First-principles data

Task: estimate the DFT (r2SCAN) result for MnSbS2Br (space group C2/m) (-2% biaxial strain in the (001) plane).
Answer: maximum spin magnetic moment on a single atom 4.476 μ_B, strain energy Es 5.492 meV/atom and average in-plane normal stress (+ tensile, − compressive) -1.905 GPa

Q: What does DFT (r2SCAN) give for Ir₂MoMg (space group P4/mmm)?
A: The a-axis lattice constant is 2.863 Å, the lattice constant c is 7.259 Å, the D_calc is 14.08 g/cc and the mean nearest-neighbour (NN) spacing is 2.705 Å.

Q: What does DFT (r2SCAN) give for SbB₄N₅ (space group I4̄)?
A: The conduction-band effective mass is 0.57 m_0.

Task: estimate the LAK result for tetragonal RuTa.
Answer: theoretical band gap Eg 0.0 eV

Task: estimate the DFT-PBEsol result for CdMg₃F₈ (space group Cmmm).
Answer: static εr 6

Task: estimate the SevenNet-0 (machine-learned potential) result for Sc3Au2Al4 (space group C2/m).
Answer: enthalpy of formation -0.6 eV per atom

Task: estimate the PET-OMat-S (machine-learned potential) result for Ag₄Sr₂Si₃ (space group I4̄m2).
Answer: elastic stiffness c44 24.67 GPa, Poisson's ratio (Hill) 0.311, longitudinal acoustic velocity (polycrystalline average) 4.056 km s⁻¹, isotropic aggregate VS 2.125 km s⁻¹ and Debye temperature derived from elastic moduli 250.2 K

Task: estimate the rev-vdW-DF2 result for Bi₄S₃Te₃ (space group Cm) (+1.5% biaxial strain parallel to (0001)) (remark: doubtful: it relaxed to a cell whose proportions differ from the given one's by over 8%).
Answer: conduction-band effective mass 0.29 m_0

Q: What does mBEEF give for Ir₄FeLa₂Si₃ (space group P4̄m2) (remark: not the ground state)?
A: The near-Fermi-level density of states (DOS, window half-width ≈ 0.2 eV) is 0.515 states/eV per atom, the spin polarization ratio near the Fermi energy is -15.71 % and the maximum spin magnetic moment on a single atom is 2.718 μ_B.

Q: What does DFT-PBEsol give for Ba4AgAuO6 (space group Cmcm) (at 15 GPa)?
A: The conduction-band effective mass is 0.81 m_0.

Task: estimate the GW (G0W0 from HSE06) result for Sn₂PbS₃ (space group P3̄m1) (cell parameters taken from PbSn₂Se₃).
Answer: theoretical direct gap Eg,dir 0.568 eV

Q: What does MEAM (force field) give for L12 FePd3 (space group Pm-3m) (-1.6% uniaxial strain along [110])?
A: The strain energy Es is 1.740 meV/atom and the uniaxial stress (+ tensile, − compressive) is -2.536 GPa.

Q: What does r²SCAN+D3(BJ) give for 3R-NbS₂?
A: The cell volume per atom is 19 A^3/atom.

Q: What does DFT-PBEsol give for RhBaRbF₆ (space group F4̄3m)?
A: The static εr is 13.

Q: What does r²SCAN+rVV10 give for Ga₂NiLu (space group Cmcm) (remark: doubtful: the average over energy may be far from the value at the Fermi level itself, and can even change the other way)?
A: The near-Fermi-level density of states (DOS, window half-width ≈ 0.2 eV) is 0.348 states/eV per atom.

Q: What does hybrid DFT (HSE06) give for WLi₂S₄ (space group I4̄2m)?
A: The theoretical direct gap Eg,dir is 2.666 eV.